wurtzite ZnO [P63mc], Cr on Zn's site, charge +2, spin 1, about C3v symmetry, nucleus: Zn with 4 O at 1.93 to 2.13 Å, 3.27 Å from the atom with the most spin, mean of 3 alike / HSE06 hybrid DFT (remark: the isotropic part lacks core polarization) / isotropic hyperfine coupling constant of ⁶⁷Zn: 1.90 MHz / b(⁶⁷Zn) (hyperfine convention A∥ = a + 2b): 0.26 MHz
CH2CCHCCH(a) → CHCCHCCH(a) + H(a) on the Mo(321) facet / RPBE//rev-vdW-DF2 (remark: not checked against measurements) / surface reaction energy ΔE, each adsorbate in its own cell: -0.33 eV
protonolysis reaction SiCl(CH3)3(g) + N2H4(g) → SiCl(CH3)2(NHNH2)(g) + CH4(g) / CCSD(T)//ωB97X-D3(BJ) / enthalpy change from reactants to products at 298 K: -65.3 kJ/mol
CCC adsorbed on the Al/Rh termination of RhAl(110) / rev-vdW-DF2 (remark: this method missed its lab check) / ΔEf [CH4(g)/H2(g) reference]: 6.50 eV